Mn5SiB2 (#140) / DFT (r2SCAN) / mass density 6.64 g/cm^3 / formation energy with respect to competing phases 28 meV per atom / cohesive energy 4.50 eV atom⁻¹ / D(EF) 0.52 per eV per atom